H-saturated Si(100)-(2×1) dimer surface, one H per dimer atom, reaction Si-H* + SiMe3Cl → Si-SiMe3* + HCl (ligand exchange on a hydrogen-ended surface), lateral cell area of 1.18 nm² by RPBE//r²SCAN+rVV10 (remark: not checked against measurements) → activation barrier (from the adsorbed state) 2.31 eV, transition-state energy (relative to the separated reactants) 2.60 eV, reverse barrier (from the adsorbed products) 0.84 eV, overall barrier (largest rise from any state to a later one, desorption included) 2.60 eV
Si0.5Ge0.5(100) 2×1 with a single Cl bonded to each dimer atom, etch step (*Si)2(*SiCl)GeCl + Cl2(g) → (*Si)2GeCl2 + *SiCl2 (Cl2 breaking the Ge-Si dimer bond), Ge site with initial d(Ge–Cl) = 2.16 Å and d(Ge–Si) = 2.40, 2.41, 2.46 Å, 1.22 nm² supercell by rev-vdW-DF2//r²SCAN+rVV10 (remark: r2SCAN+rVV10 missed its lab check on barriers; a lower path may exist; one random arrangement of the alloy) → activation barrier (from the adsorbed state) 0.94 eV, transition-state energy (relative to the separated reactants) 0.76 eV, reverse barrier 2.20 eV, overall barrier (largest rise from any state to a later one) 0.94 eV